Relaxed structures from a DFT study of the reaction Cu(Me-amd)* → Cu(CH3NC(CH3)NCH2)* + H* on Al-terminated θ-CuAl2(001) precovered with 6.8 CH3 per nm²

They can include metastable forms and reference structures, such as a clean host or a free molecule. Learned potentials proposed many of the starting structures, and made any amorphous part.

A slab (Al64C10Cu24H30), relaxed in rev-vdW-DF2 with the first 48 atoms held:
128
Lattice="12.0884 0 0 0 12.0884 0 0 0 25" pbc="T T F"
Al 3.979 0.957 6
Al 10.023 0.957 6
Al 0.957 2.065 6
Al 7.001 2.065 6
Al 5.088 3.979 6
Al 11.132 3.979 6
Al 2.065 5.088 6
Al 8.11 5.088 6
Al 3.979 7.001 6
Al 10.023 7.001 6
Al 0.957 8.11 6
Al 7.001 8.11 6
Al 5.088 10.023 6
Al 11.132 10.023 6
Al 2.065 11.132 6
Al 8.11 11.132 6
Cu 0 0 7.218
Cu 6.044 0 7.218
Cu 3.022 3.022 7.218
Cu 9.066 3.022 7.218
Cu 0 6.044 7.218
Cu 6.044 6.044 7.218
Cu 3.022 9.066 7.218
Cu 9.066 9.066 7.218
Al 2.065 0.957 8.435
Al 8.11 0.957 8.435
Al 5.088 2.065 8.435
Al 11.132 2.065 8.435
Al 0.957 3.979 8.435
Al 7.001 3.979 8.435
Al 3.979 5.088 8.435
Al 10.023 5.088 8.435
Al 2.065 7.001 8.435
Al 8.11 7.001 8.435
Al 5.088 8.11 8.435
Al 11.132 8.11 8.435
Al 0.957 10.023 8.435
Al 7.001 10.023 8.435
Al 3.979 11.132 8.435
Al 10.023 11.132 8.435
Cu 0 0 9.653
Cu 6.044 0 9.653
Cu 3.022 3.022 9.653
Cu 9.066 3.022 9.653
Cu 0 6.044 9.653
Cu 6.044 6.044 9.653
Cu 3.022 9.066 9.653
Cu 9.066 9.066 9.653
Al 9.944 0.941 10.734
Al 11.148 9.988 10.75
Al 2.09 11.174 10.731
Al 4.036 0.98 10.826
Al 0.941 2.1 10.816
Al 5.128 3.935 10.836
Al 8.118 5.116 10.772
Al 10.067 7.037 10.835
Al 0.963 8.085 10.834
Al 6.962 8.15 10.823
Al 11.074 4.047 10.896
Al 2.097 5.098 10.864
Al 3.959 6.977 10.863
Al 5.062 10.046 10.877
Al 8.054 11.12 10.854
Al 7.008 2.047 10.961
Cu 0.045 0.059 12.064
Cu 3.035 2.962 12.146
Cu 6.059 6.049 12.086
Cu 2.949 9.043 12.116
Cu 9.065 9.12 12.111
Cu 6.066 0.006 12.226
Cu 8.983 3.117 12.167
Cu 12.075 6.109 12.208
Al 8.334 6.909 12.918
Al 9.999 11.356 12.935
Al 11.073 2.081 13.003
Al 0.872 3.91 12.997
Al 5.115 8.186 13.048
Al 0.703 10.002 12.971
Al 3.64 11.252 12.98
Al 4.09 5.005 13.165
Al 8.079 1.218 13.549
Al 7.376 4.489 13.542
Al 1.739 1.146 13.608
Al 4.613 1.595 13.554
Al 10.249 4.942 13.605
Al 1.545 7.535 13.591
Al 10.858 8.08 13.583
Al 7.54 10.519 13.587
C 5.264 8.374 15.009
C 3.629 4.981 15.096
H 2.543 4.992 15.275
H 4.449 7.741 15.385
H 6.203 7.994 15.431
H 5.087 9.392 15.382
C 8.237 1.504 15.523
C 4.807 1.595 15.538
H 4.003 4.01 15.454
C 10.635 4.606 15.545
C 7.009 4.721 15.492
C 10.392 8.068 15.532
C 1.286 1.189 15.559
H 6.598 5.736 15.61
C 1.657 7.511 15.584
C 7.633 10.334 15.571
H 0.218 0.963 15.714
H 4.094 5.764 15.707
H 9.366 7.723 15.73
H 5.031 0.558 15.837
H 9.24 1.14 15.807
H 8.168 2.556 15.822
H 10.383 3.576 15.84
H 11.702 4.764 15.77
H 5.615 2.23 15.917
H 6.288 4.019 15.925
H 10.471 9.107 15.896
H 7.731 9.288 15.883
H 8.526 10.872 15.92
H 3.868 1.891 16.025
H 1.488 2.17 16.02
H 1.099 6.662 16.006
H 2.68 7.466 15.973
H 1.196 8.438 15.957
H 1.874 0.43 16.101
H 7.503 0.932 16.105
H 7.939 4.661 16.073
H 11.078 7.45 16.123
H 6.756 10.768 16.074
H 10.056 5.295 16.179
